Pb2MgF6 in C2/c was studied in DD-RSH-CAM with spin-orbit coupling, where its computed band gap Eg equals 7.62 eV.

Within HSE06 hybrid DFT, NiMnS2 in P3m1 is found to have a computed band gap Eg of 0.89 eV.

Within r2SCAN meta-GGA, Ag2HfS3 in C2/c is found to have a computed band gap Eg of 0.67 eV.

Within r2SCAN+U, KFeCl3 in Pnma is found to have a computed band gap Eg of 3.39 eV.

Within r2SCANh, Li2MgS2 in P3m1 is found to have a computed band gap Eg of 4.45 eV.

Within HSEsol, Rb2MgHfS4 in C2 is found to have a computed band gap Eg of 4.06 eV.

Within r2SCAN meta-GGA, Mg2Pt in I4/mcm is found to have a computed band gap Eg of 0.00 eV.

NeSrTa2O6 in P4/mmm was studied in DD-r2SCANH with spin-orbit coupling, where its computed band gap Eg equals 4.30 eV.